DFT (r2SCAN) gives TlCuPO4 (C2/c) a Cu spin moment magnitude (with SOC) of 0.66 Bohr magnetons.
DFT (r2SCAN) gives KBeCmF₆ (#11) a magnitude of the Cm spin magnetic moment with spin-orbit coupling of 6.27 Bohr magnetons.
r2SCAN+U+rVV10 gives Sn₂VI₆ (#12) a V spin moment magnitude (with SOC) of 2.71 Bohr magnetons and a total spin magnetic moment with spin-orbit coupling of 3.00 μB per formula unit.
r2SCAN+rVV10 gives Tl₂CrNpSe₄ (#10) a Cr spin moment magnitude (with SOC) of 3.33 Bohr magnetons, a Np spin moment magnitude (with SOC) of 3.26 Bohr magnetons and a total spin magnetic moment with spin-orbit coupling of 6.86 μB per formula unit.
r2SCAN+U gives NaNpWO₄(SO₄) (#5) a Np spin moment magnitude (with SOC) of 3.36 Bohr magnetons and a total spin magnetic moment with spin-orbit coupling of 3.88 μB per formula unit.
DFT (r2SCAN) gives HfZrMnFe (#216) a Hf spin moment magnitude (with SOC) of 0.50 Bohr magnetons, a Zr spin moment magnitude (with SOC) of 0.55 Bohr magnetons, a Mn spin moment magnitude (with SOC) of 3.44 Bohr magnetons, a Fe spin moment magnitude (with SOC) of 2.30 Bohr magnetons and a total spin magnetic moment with spin-orbit coupling of 3.74 μB per formula unit.
r2SCAN+rVV10 gives Cs₅CoO₂Te (#123) a Co spin moment magnitude (with SOC) of 1.70 Bohr magnetons and an O spin moment magnitude (with SOC) of 0.16 Bohr magnetons.
r2SCAN+U predicts that NiAl2TeO6 (C2/c) has a Ni spin moment magnitude (with SOC) of 1.70 Bohr magnetons.